{"compound": "Li₂N₂Sn", "space_group": "P3̄m1, No. 164", "system": "(112̄0) surface, thickness t = 6.5 Å", "method": "PBEsol", "IP [eV]": 4.40}
{"compound": "Cu3Au-type MnNi₃", "system": "Al-for-Mn substitution, 1 out of 8", "method": "PBEsol", "substitutional energy [eV]": -1.48}
{"compound": "O₄SiSn", "space_group": "P4̄2₁m, No. 113", "system": "neutral Sn-on-Si antisite, supercell size: 24 atoms, reference: pure elements", "method": "PBE+D3(BJ)", "remark": "doubtful: it includes the strain energy of another functional's geometry", "defect formation enthalpy ΔHf [eV]": 3.83}
{"compound": "BaO₉Sr₂Ti₃", "space_group": "P4/mmm, No. 123", "system": "neutral Ti vacancy defect (site 1 of 2), 30-atom supercell", "method": "r2SCAN", "remark": "doubtful: the cell's symmetry or starting geometry may have kept it from a lower structure", "maximum spin magnetic moment on a single atom [μ_B]": 0.528}
{"compound": "Cs2Au2I5Br", "space_group": "Fmm2", "method": "SevenNet-l3i5 (machine-learned potential)", "atomic volume [Å³/atom]": 43.0}
{"compound": "GaSeTeTl", "space_group": "R3m, No. 160", "system": "two-dimensional structure, layer count 1", "method": "PBEsol", "remark": "doubtful", "vacuum work function [eV]": 4.58}
{"compound": "NiPt₃Si₄", "space_group": "P2₁/m, No. 11", "system": "(010) surface, thickness t = 8.8 Å", "method": "r2SCAN", "vacuum work function [eV]": 4.97}
{"compound": "Bi₂In₂Ni₃", "space_group": "C2/m, No. 12", "system": "(001) surface, thickness t = 10.2 Å", "method": "r2SCAN", "vacuum work function [eV]": 4.27}
{"compound": "Co₃S₄", "space_group": "Fd3̄m, No. 227", "system": "Se-for-S substitution, 12.5% Se doping", "method": "WC", "DOS near EF (about ±0.4 eV) [states/eV per atom]": 0.619}
{"compound": "Bi₂Se₂SnTe₂", "space_group": "R3m, No. 160", "system": "two-dimensional structure, 2 layers thick", "method": "rev-vdW-DF2", "cleavage energy [J m-2]": 0.55}
{"compound": "GeNi₂Si", "space_group": "P2₁, No. 4", "system": "(100) surface, thickness t = 4.5 Å", "method": "RPBE", "DOS near EF (about ±0.2 eV) [states/eV per atom]": 0.411}
{"compound": "AgCa", "space_group": "Cmcm, No. 63", "system": "(010) surface, thickness t = 11.4 Å", "method": "LDA", "remark": "doubtful", "surface energy [J m-2]": 0.81}